Relaxed structures from a DFT study of these cases:
- solid Cr(C6H5F)(CO)3 (C6H5F has SMILES Fc1ccccc1); molecular crystal
- gaseous Cr(C6H5F)(CO)3 (C6H5F has SMILES Fc1ccccc1)

They can include metastable forms, forms that only their symmetry keeps from distorting, and reference structures, such as a clean host or a free molecule. Many lattices were held, and may come from another functional.

The crystal (Cr(C6H5F)(CO)3), relaxed in rev-vdW-DF2 with the lattice free:
{"group": "P2_1/c", "cell": {"a": 6.394, "b": 10.992, "c": 12.636, "beta": 102.94}, "sites": [["C", "4e", 0.1288, 0.6647, 0.3004], ["C", "4e", 0.1619, 0.6162, 0.8581], ["C", "4e", 0.181, 0.198, 0.4858], ["C", "4e", 0.1944, 0.1751, 0.0045], ["C", "4e", 0.2387, 0.1193, 0.5757], ["C", "4e", 0.2423, 0.7131, 0.5012], ["C", "4e", 0.258, 0.1247, 0.1085], ["C", "4e", 0.3082, 0.1675, 0.6822], ["C", "4e", 0.3151, 0.2059, 0.1982], ["Cr", "4e", 0.0132, 0.7451, 0.8939], ["F", "4e", 0.1384, 0.0995, 0.9175], ["H", "4e", 0.1229, 0.1633, 0.4038], ["H", "4e", 0.2268, 0.021, 0.5637], ["H", "4e", 0.2605, 0.0263, 0.1199], ["H", "4e", 0.3475, 0.1063, 0.7515], ["H", "4e", 0.3638, 0.1686, 0.2798], ["O", "4e", 0.206, 0.6078, 0.2402], ["O", "4e", 0.2591, 0.534, 0.8337], ["O", "4e", 0.3865, 0.6836, 0.5719]]}

A free molecule (9 C, 1 Cr, 1 F, 5 H and 3 O atoms), relaxed in rev-vdW-DF2:
19
pbc="F F F"
H 1.197 -2.254 0.977
H 1.369 -1.804 -1.481
H 0.794 -0.354 2.562
H 1.266 0.574 -2.347
H 0.687 2.022 1.694
O -2.561 -0.813 2.096
O -2.015 -2.019 -1.86
O -2.503 2.057 -0.961
F 0.932 2.668 -0.824
C -1.8 -0.527 1.255
C -1.468 -1.262 -1.158
C -1.765 1.223 -0.611
C 1.175 -1.23 0.607
C 1.264 -0.974 -0.782
C 0.939 -0.155 1.5
C 1.205 0.353 -1.283
C 0.875 1.181 1.029
C 1.009 1.395 -0.358
Cr -0.597 -0.083 -0.056

A free molecule (9 C, 1 Cr, 1 F, 5 H and 3 O atoms), relaxed in rev-vdW-DF2:
19
pbc="F F F"
H -1.712 1.872 1.013
H -2.494 -0.507 0.912
H 0.744 2.368 1.072
H -0.817 -2.401 1.004
H 2.421 0.473 1.164
O 1.688 -1.772 -2.335
O 0.831 2.336 -2.335
O -2.284 -0.429 -2.49
F 1.766 -2.055 1.157
C 1.036 -1.074 -1.663
C 0.513 1.431 -1.666
C -1.387 -0.255 -1.76
C -0.992 1.057 1.076
C -1.431 -0.287 1.011
C 0.397 1.335 1.102
C -0.503 -1.36 1.06
C 1.348 0.284 1.152
C 0.866 -1.039 1.128
Cr 0.009 0.023 -0.604
